N at a subsurface interstitial site of the Ni/Si-terminated NiSi(010) surface, lattice axes b < a < c, N coverage 5.2 nm⁻² (3 atoms per cell), most weakly bound adatom in its most stable site between 2.15 and 4.3 Å deep, other adatoms remaining on the surface / r2SCAN+rVV10 on rescaled rev-vdW-DF2 geometries (remark: the same calculation in rev-vdW-DF2 missed its lab check on pure metals) / ΔE relative to on-surface N 2.77 eV
subsurface interstitial N under the Al-terminated θ-CuAl2(001) surface, the most weakly bound atom of an adsorbed layer of 9.6 N atoms/nm² (7 per cell), with the others left on the surface, most stable site 2.15 to 5 Å deep / rev-vdW-DF2 (remark: this method missed its lab check on pure metals; the layer reconstructs the surface, and other reconstructions may be lower; a whole plane shifted sideways, so it may depend on the slab's size; metastable, as a structure with another adatom moved lies lower; reference state: metastable, as a structure with another adatom moved lies lower) / ΔE relative to on-surface N -0.35 eV